Calculated properties

Tl3TaSe4 (thallium tantalum selenide) (No. 217); HSE06 with spin-orbit coupling; Rashba coefficient of the conduction edge in HSE06 0.00 eV Å; valley splitting of the valence edge in HSE06 0.000 meV; excess of the least direct gap over the band gap with spin-orbit coupling in HSE06 0.12 eV
ordered AgTe0.5S1.5 (No. 9); HSE06 with spin-orbit coupling; Rashba coefficient of the conduction edge in HSE06 0.35 eV Å; share of the conduction edge's spins on one axis in HSE06 96 %; overall share of the conduction edge's spins on one axis in HSE06 96 %; valley splitting of the valence edge in HSE06 0.000 meV; excess of the least direct gap over the band gap with spin-orbit coupling in HSE06 0.00 eV